First-principles data

Within PET-MAD-S 1.6 (machine-learned potential), NiPtGe2 (space group Pmc2_1) (-2.4% biaxial strain parallel to (001)) is found to have an E(ε) − E(0) of 7.817 meV per atom and an average in-plane stress (tensile positive) of -3.666 GPa.
Nb6BiSb (space group Pm-3) (-1.5% biaxial strain in the (001) plane) was studied in DFT-PBEsol, where its E(ε) − E(0) equals 10.07 meV per atom and its average in-plane stress (tensile positive) equals -5.876 GPa.
Within PET-OMAD-S+D3(BJ) (machine-learned potential), GaInSe2 (space group R3m) (uniaxial strain ∥ [1-100]: +3%) is found to have an E(ε) − E(0) of 4.419 meV per atom and a σ (uniaxial, tension positive) of 1.904 GPa.
Ba2TiSnO6 (space group Fm-3m) (+2.4% biaxial strain in the (001) plane, other dimensions held) was studied in rigid-ion Morse (force field), where its E(ε) − E(0) equals 15.80 meV per atom and its average in-plane stress (tensile positive) equals 7.357 GPa.
Within DFT (LDA), hafnium titanate (space group Pmn2_1) (sheared by +1.12% between the [001] and [010] axes) is found to have an E(ε) − E(0) of 0.083 meV per atom and a shearing stress of 0.144 GPa.
Within MEAM (force field), Mn3Fe13 (space group P4/mmm) (under biaxial strain of +1.5% in the (001) plane, other dimensions fixed) is found to have an E(ε) − E(0) of 5.783 meV per atom and an average in-plane stress (tensile positive) of 5.040 GPa.
Ga3AlO6 (space group Cm) (-3% biaxial strain in the (001) plane) was studied in DFT-PBEsol, where its E(ε) − E(0) equals 19.11 meV per atom and its average in-plane stress (tensile positive) equals -8.949 GPa.
Within PET-MAD-S 1.6 (machine-learned potential), NaBiS2 (space group I41/amd) (+2% biaxial strain in the (001) plane) is found to have an E(ε) − E(0) of 8.415 meV per atom and an average in-plane stress (tensile positive) of 2.739 GPa.